DFT results

Ga₂Ni₃Ca₂ (C2/m) / DFT (r2SCAN) / states at the Fermi level per eV per atom of its element (Ca 3d) 0.28 / states at the Fermi level per eV per atom of its element (Ni 3d) 0.54 / states at the Fermi level per eV per atom of its element (Ga 4s) 0.061 / states at the Fermi level per eV per atom of its element (Ga 4p) 0.48
MoHf₄C₃N₂ (R3̄m) / DFT (r2SCAN) / states at the Fermi level per eV per atom of its element (Hf 5d) 0.24 / states at the Fermi level per eV per atom of its element (Mo 4d) 0.66 / states at the Fermi level per eV per atom of its element (C 2p) 0.12 / states at the Fermi level per eV per atom of its element (N 2p) 0.077
Sn₂AlZr₆ (P6̄2m) / DFT (r2SCAN) / states at the Fermi level per eV per atom of its element (Zr 4d) 0.93 / states at the Fermi level per eV per atom of its element (Al 3p) 0.16 / states at the Fermi level per eV per atom of its element (Sn 5s) 0.009 / states at the Fermi level per eV per atom of its element (Sn 5p) 0.15
Y2NiPt3Si4 (P-4m2) / DFT (r2SCAN) / states at the Fermi level per eV per atom of its element (Y 4d) 0.66 / states at the Fermi level per eV per atom of its element (Ni 3d) 0.84 / states at the Fermi level per eV per atom of its element (Pt 5d) 0.26 / states at the Fermi level per eV per atom of its element (Si 3p) 0.33